Rb2CsSb2Cl9 (P-3m1) by r2SCAN+rVV10 => computed VBM–CBM gap 2.36 eV
ScAl2B6 (P6/mmm), (10-12) surface by r2SCAN+rVV10 => E_surf 2.23 J/m2
BaZnO2 (Cmcm) by r2SCAN meta-GGA (remark: without LO-TO splitting) => ω_max(Γ) 644 cm⁻¹
ordered Ba0.5Ca0.5V2N4 (P-31m) by r2SCAN meta-GGA => ΔH_f -1.19 eV atom⁻¹
trechmannite (AgAsS2) by r2SCAN+rVV10 => theoretical density 4.82 g/cm^3, energy above the lowest-energy combination of other phases -15 meV per atom, E_coh per atom 3.27 eV atom⁻¹; vs observed: density 4.7 g/cm³ (trechmannite)
V2TiC2 (R-3m) by r2SCAN meta-GGA => magnetic moment 0.00 μ_B/atom
SnGa2MgN4 (I-42m) by HSE06 hybrid DFT => ΔH_f -0.42 eV atom⁻¹
Sr2BeP2 (Cmc21), (150) surface by r2SCAN meta-GGA => E_surf 0.70 J/m2